Computed values

The band of the symmetric Si-O stretch of O bonded to two Si (mixed with the Si-C stretch of CH2 bonded to C and Si; the lower in wavenumber of 2 such; one mode per cell) at the reacting site after the step O-H* + O-Si(nPr)Cl2* → (O)2Si(nPr)Cl* + HCl (earlier: Si(nPr)Cl3 binds at O-H and loses Cl as HCl) on a-SiO2 with 4.1 surface OH sites per nm² (1.5 nm² cell) was studied in GGA-PBEsol (remark: one small patch, and a learned potential made the glass; the product may have lower forms), where its d_avg of the bonds involved in the stretching mode equals 1.658 Å.